Q: What does r2SCAN+rVV10 give for CrB4(100) (Pnnm) deposited on AlN(10-10) (P63mc)?
A: The d_min (film–substrate) is 1.56 Å and the interface dipole (ID) is 0.534 eV.

Q: What does r2SCAN+rVV10 give for RuO2(110) (P42/mnm) deposited on Cu(111) (Fm-3m), fit 3?
A: The ideal work of separation is 1.97 J m-2, the d_min (film–substrate) is 1.87 Å and the contact potential Vc is 0.589 eV.